Calculated properties

At the HSE level, 2H-tungsten(IV) selenide shows a calculated minimum vertical gap between the valence and conduction bands of 1.94 eV. When it is measured, the smallest direct gap is 1.73 eV (2H).